[HSE06, of the electrons alone, at long wavelengths] Sr2MgTeO6 [C2/m]: birefringence δ = 0.008, index of refraction = 1.829